r2SCAN+D3(BJ) gives C7H6FN3O4S2 (P1) a ρ_calc of 1.843 g/cm³, an avg. NN distance r_NN of 1.232 Å, a lattice parameter a of 4.832 Å, a lattice parameter b of 6.179 Å, a c of 8.846 Å and a mean radius of the first coordination shell around the fluorine site of 1.332 Å.
PBEsol gives BaSr2MgTe4 (P2/m) a ρ_calc of 4.985 g/cm³, an avg. NN distance r_NN of 3.213 Å, a lattice parameter a of 8.034 Å, a lattice parameter b of 4.632 Å, a c of 8.050 Å and an angle β between the conventional lattice vectors a and c of 109.6 °.
r2SCAN gives Ti3Ag3Pd2 (R-3m) a ρ_calc of 8.611 g/cm³, an avg. NN distance r_NN of 2.846 Å, a lattice parameter a of 5.692 Å, a c of 14.02 Å and an average nearest-neighbor distance at the 12-coordinate Pd site of 2.851 Å.
r2SCAN gives HfZrW2C2N2 (C2/m) a ρ_calc of 12.63 g/cm³, an avg. NN distance r_NN of 2.134 Å, a lattice parameter a of 20.87 Å, a lattice parameter b of 3.160 Å, a c of 5.513 Å and an angle β between the conventional lattice vectors a and c of 94.31 °.
r2SCAN predicts that In3Sb2As (I4/mmm) has a ρ_calc of 6.907 g/cm³, an avg. NN distance r_NN of 2.901 Å, a lattice parameter a of 4.222 Å, a c of 17.88 Å and an average nearest-neighbor distance at the 6-coordinate Sb site of 3.016 Å.
r2SCAN predicts that Bi2TeO6 (Aea2) has a ρ_calc of 8.787 g/cm³, an avg. NN distance r_NN of 2.046 Å, a lattice parameter a of 5.384 Å, a lattice parameter b of 16.70 Å, a c of 5.394 Å and an average nearest-neighbor distance at the 6-coordinate Te site of 1.930 Å.
r2SCAN gives Lu2ZrTaN4 (P2/m) a ρ_calc of 11.61 g/cm³, an avg. NN distance r_NN of 2.266 Å, a lattice parameter a of 5.608 Å, a lattice parameter b of 3.237 Å, a c of 5.662 Å and an angle β between the conventional lattice vectors a and c of 109.3 °.
r2SCAN+rVV10 predicts that In2TiSe3 (P2_1/m) has a ρ_calc of 5.767 g/cm³, an avg. NN distance r_NN of 2.693 Å, a lattice parameter a of 7.752 Å, a lattice parameter b of 3.744 Å, a c of 10.29 Å and an angle β between the conventional lattice vectors a and c of 97.18 °.
r2SCAN+rVV10 gives GeH2I2 (C2/m) a ρ_calc of 3.920 g/cm³, an avg. NN distance r_NN of 2.097 Å, a lattice parameter a of 7.319 Å, a lattice parameter b of 4.225 Å, a c of 9.317 Å and an angle β between the conventional lattice vectors a and c of 105.0 °.
PBEsol gives Ag2ZnF4 (Aem2) a ρ_calc of 5.621 g/cm³, an avg. NN distance r_NN of 2.028 Å, a lattice parameter a of 7.164 Å, a lattice parameter b of 6.288 Å, a c of 9.368 Å and a mean radius of the first coordination shell around the fluorine site of 2.078 Å.
r2SCAN gives CuSnNS (R-3m) a ρ_calc of 6.351 g/cm³, an avg. NN distance r_NN of 2.236 Å, a lattice parameter a of 3.639 Å, a c of 31.23 Å and an average nearest-neighbor distance at the 4-coordinate Sn site of 2.191 Å.
PBEsol predicts that L12 HfPt3 (Pm-3m) has a ρ_calc of 20.12 g/cm³, an avg. NN distance r_NN of 2.814 Å, a lattice parameter a of 3.980 Å and an average nearest-neighbor distance at the 12-coordinate Hf site of 2.814 Å.